With M06-SX, we obtain for Sc2CI2 (P-3m1, no. 164) ((0001)-plane biaxial strain: -1%) a computed energy band gap of 0.75 eV.